DFT results

formula & system & functional & remark & O K-edge XAS onset shift vs. the same atom in the defect-free structure [eV] & O K-edge XAS centroid shift vs. the same atom in the defect-free structure [eV] \\
\hline
amorphous 1:1:2 indium-gallium-zinc oxide & O atom (neighbours Ga at 1.89 Å (which has 4 O), Zn at 1.97 Å (5 O), Zn at 2.06 Å (4 O), In at 2.63 Å (6 O); 2.02 Å from the defect) at an O vacancy (charge +2; the missing O was bonded to 2 In and 2 Zn; nearest metals Zn at 2.0 Å, In at 2.4 Å, In at 2.4 Å, Zn at 3.0 Å and Ga at 3.4 Å) & r²SCAN with half a core hole & such values missed their lab check; a learned potential made the glass; includes a lasting rearrangement of the glass & -0.74 & -0.22 \\
amorphous 5:1:6 indium-gallium-zinc oxide & O atom (of a hydroxyl; neighbours In at 2.16 Å (which has 6 O), Zn at 2.16 Å (5 O), Zn at 2.18 Å (5 O); H at 0.966 Å; 0.97 Å from the defect) at interstitial H (charge +1; as a hydroxyl; nearest metals Zn at 2.6 Å, Zn at 2.6 Å, In at 2.6 Å, Zn at 2.8 Å and Zn at 2.8 Å) & r²SCAN with half a core hole & such values missed their lab check; a learned potential made the glass; includes a lasting rearrangement of the glass & 1.84 & 1.33 \\